DFT results

TASK run on Cu_Ga defect near the interface between amorphous SiO₂ and the amorphous InGaZnO₄ beneath it, 2.8 Å deep in a-InGaZnO₄, measured from interface 1 (remark: one site in one model; the glass itself may hold the carrier; includes a wider rearrangement of the stack) finished: transition level above valence band of amorphous InGaZnO4 (-1/-2) = 2.12 eV